DFT results

With DFT (PBE), we obtain for orthorhombic yttrium scandate (Pnma, #62) a density of 4.825 g/cm³, a mean distance to the nearest neighbour of 2.132 Å, a lattice constant a of 5.741 Å, a lattice constant b of 7.995 Å, a lattice constant c of 5.454 Å and a mean distance from the Y site to its 8 nearest neighbours of 2.500 Å. In the lab, it shows a density of 4.931 g/cm³ (perovskite, from unit-cell volume).
Calculations on TlBiSe2 (R-3m) (-1% biaxial strain in the (0001) plane) with DFT (PBEsol) yield a volume of 28.4 Å³/atom.
Calculations on double perovskite cesium sodium indium chloride ((001)-plane biaxial strain: +0.8%) with DFT (PBE) (remark: doubtful) yield a hole mass (harmonic mean over directions) of 1.681 m_e.
Calculations on Ga3PAs2 (P63mc) (+0.8% biaxial strain in the (10-10) plane) with DFT (PBEsol) yield a volume of 22.0 Å³/atom.